{"formula": "amorphous SiO2 with 4.1 OH/nm²", "case": "reaction [C7H17NO2Si]H* + Ru(EtCp)2 → [C7H17NO2Si]Ru(EtCp)* + EtCpH (Ru(EtCp)2 = bis(ethylcyclopentadienyl)ruthenium) at a full inhibitor layer of (3-aminopropyl)triethoxysilane (bound by APTES + H* → SiC7H18NO2* + C2H6O; 1.4 per nm²), less one molecule per cell,, 10 Pa gas pressure, 1.45 nm² cell", "xc": "transition-state theory on rev-vdW-DF2//r2SCAN+rVV10", "remark": "not checked against measurements; an unconfirmed saddle; one patch of a glass that a learned potential made; the slab has a lower form; with estimated vibrations", "log10 of the rate constant of the reaction from the adsorbed state in s⁻¹ (250 °C)": -17.0}
{"formula": "amorphous Si3N4 with 4.3 NH2 and 4.3 NH per nm², carrying the product of Mo(CO)6 → Mo(CO)5* + CO", "case": "reaction Mo(CO)5* + H2 → Mo(CO)4(H2)* + CO, 10 Pa gas pressure, 1.16 nm² cell", "xc": "transition-state theory on optB88-vdW//r2SCAN+rVV10", "remark": "not checked against measurements; its edge-sharing tetrahedra may be unusually reactive; one patch of a glass that a learned potential made; the ligand could probably leave far faster unaided; the slab has a lower form", "log10 of the rate constant of the reaction from the adsorbed state in s⁻¹ (250 °C)": 0.1}